compound  symmetry  functional  remark  alloy formation enthalpy from the C2/m parent compounds CdSn5Te6 and CdSn5S6 [meV/atom]
CdSn5Te2S4  C2/m  BEEF-vdW  doubtful: it includes the strain energy of another functional's geometry  36.64